Computed values

At the hybrid DFT (HSE06) level, Cu on a lattice site in carbon (C) [Fd-3m, cubic] (spin magnetic moments of 2 and 1 μB in charge states -1 and -2, respectively) shows a charge-state transition level (-1/-2) referenced to the VBM of 4.00 eV and a charge-state transition level (-1/-2) under the CBM of 1.29 eV.